formula; space group; method; result
TaNbO5; Amm2; DFT (PBE); "ρ_calc 5.956 g/cc; mean nearest-neighbor separation 1.940 Å; length of lattice vector a 3.881 Å; b 3.862 Å; unit-cell parameter c 13.16 Å; Ta–neighbour distance averaged over the 6 closest atoms 1.999 Å"
SiGe7; P-43m; DFT (PBE); "ρ_calc 4.775 g/cc; mean nearest-neighbor separation 2.458 Å; length of lattice vector a 5.714 Å; Si–neighbour distance averaged over the 4 closest atoms 2.442 Å; Ge–neighbour distance averaged over the 4 closest atoms 2.479 Å"
MgGe3O4; Amm2; rVV10; "ρ_calc 4.178 g/cc; mean nearest-neighbor separation 2.007 Å; length of lattice vector a 4.052 Å; b 6.811 Å; unit-cell parameter c 8.820 Å; Ge–neighbour distance averaged over the 4 closest atoms 2.107 Å"
Li2Ge2TaNbO10; P2_1/m; DFT (PBE); "ρ_calc 4.879 g/cc; mean nearest-neighbor separation 1.817 Å; length of lattice vector a 7.636 Å; b 6.782 Å; unit-cell parameter c 7.794 Å; β (conventional cell) 90.01 deg"
K4Zn3CdO6; P1; DFT (PBEsol); "ρ_calc 4.260 g/cc; mean nearest-neighbor separation 2.158 Å; length of lattice vector a 6.001 Å; b 6.315 Å; unit-cell parameter c 6.383 Å; Cd–neighbour distance averaged over the 4 closest atoms 2.198 Å"
Li2TaNbO6; R3; DFT (PBEsol); "ρ_calc 6.062 g/cc; mean nearest-neighbor separation 1.931 Å; length of lattice vector a 5.138 Å; unit-cell parameter c 13.79 Å; Nb–neighbour distance averaged over the 6 closest atoms 1.992 Å; Ta–neighbour distance averaged over the 6 closest atoms 1.994 Å"
Hf2Zr3SiCN3; Imm2; DFT (PBEsol); "ρ_calc 8.963 g/cc; mean nearest-neighbor separation 2.275 Å; length of lattice vector a 3.275 Å; b 4.769 Å; unit-cell parameter c 16.91 Å; C–neighbour distance averaged over the 6 closest atoms 2.313 Å"
InW3; Fm-3m; DFT (PBE); "ρ_calc 16.14 g/cc; mean nearest-neighbor separation 2.813 Å; length of lattice vector a 6.497 Å; W–neighbour distance averaged over the 8 closest atoms 2.813 Å; In–neighbour distance averaged over the 8 closest atoms 2.813 Å"
CsRbNaScF6; F-43m; DFT (PBEsol); "ρ_calc 4.043 g/cc; mean nearest-neighbor separation 2.261 Å; length of lattice vector a 8.696 Å; Rb–neighbour distance averaged over the 12 closest atoms 3.079 Å; Cs–neighbour distance averaged over the 12 closest atoms 3.079 Å"
La3LuO6; R-3; DFT (PBE); "ρ_calc 6.611 g/cc; mean nearest-neighbor separation 2.284 Å; length of lattice vector a 10.11 Å; unit-cell parameter c 11.71 Å; Lu–neighbour distance averaged over the 6 closest atoms 2.243 Å"
Hg3Mg3SeS5; P31m; DFT (PBEsol); "ρ_calc 5.152 g/cc; mean nearest-neighbor separation 2.493 Å; length of lattice vector a 7.149 Å; unit-cell parameter c 6.656 Å; S–neighbour distance averaged over the 4 closest atoms 2.500 Å; Se–neighbour distance averaged over the 4 closest atoms 2.624 Å"
Fe3Ni3Au2; P2/m; DFT-LDA; "ρ_calc 12.59 g/cc; mean nearest-neighbor separation 2.534 Å; length of lattice vector a 4.389 Å; b 2.682 Å; unit-cell parameter c 8.484 Å; β (conventional cell) 103.1 deg"